Simulation summary

When LuVO₄ [Cmcm, No. 63] is calculated with r²SCAN shifted to the HSE06 gap, the index of refraction along a at a wavelength of 589 nm is 2.00, the refractive index n_b at 589 nm is 2.02 and the index of refraction along c at a wavelength of 589 nm is 2.07.

When ordered Sr₀.₂₅Ca₀.₇₅SnO₃ [Pm, No. 6] is calculated with r²SCAN shifted to the HSE06 gap, the refractive index n_b at 589 nm is 1.95, the refractive index n for 589 nm light polarised at 11° to the c axis is 1.96 and the RI at 589 nm (vibration direction 11° from a) is 1.96.

When Rb3AgS2 [Ibam] is calculated with r²SCAN+rVV10 shifted to the HSE06 gap, the index of refraction along a at a wavelength of 589 nm is 1.98, the refractive index n_b at 589 nm is 1.99 and the index of refraction along c at a wavelength of 589 nm is 1.89.

We ran r²SCAN+U shifted to the HSE06 gap on HgCrF5 [C2/c] and found that its refractive index n for 589 nm light polarised at 7° to the c axis is 1.61, its refractive index n_b at 589 nm is 1.63 and its refractive index nearly perpendicular to (100) at a wavelength of 589 nm is 1.68.

We ran r²SCAN+rVV10 shifted to the HSE06 gap on RbCdPuBr6 [P-31c] and found that its refractive index for 589 nm light polarised normal to the c axis is 1.75 and its index of refraction along c at a wavelength of 589 nm is 1.72.

We ran r²SCAN+rVV10 shifted to the HSE06 gap on LaGaSe₂ [Pmc2₁, No. 26] and found that its index of refraction along a at a wavelength of 589 nm is 4.70, its refractive index n_b at 589 nm is 4.00 and its index of refraction along c at a wavelength of 589 nm is 3.91.

We ran r²SCAN shifted to the HSE06 gap on Ca₃GaN₃ [Cmcm, No. 63] and found that its index of refraction along a at a wavelength of 589 nm is 3.27, its refractive index n_b at 589 nm is 2.77 and its index of refraction along c at a wavelength of 589 nm is 2.41.

When ordered Sr₀.₅Ca₀.₅Se [P6₃/mmc, No. 194] is calculated with r²SCAN+rVV10 shifted to the HSE06 gap, the refractive index for 589 nm light polarised normal to the c axis is 2.31 and the index of refraction along c at a wavelength of 589 nm is 2.38.